ordered CdS0.5Se0.5 (space group P3m1), [0001] axis strained uniaxially by +0.75% by PET-OMAD-S (machine-learned potential) => min. optical phonon freq. at Γ (imag. as negative) 37.07 cm⁻¹
AuLiSb (space group P4/nmm) by MACE-MPA-0 (machine-learned potential) => min. optical phonon freq. at Γ (imag. as negative) -39.15 cm⁻¹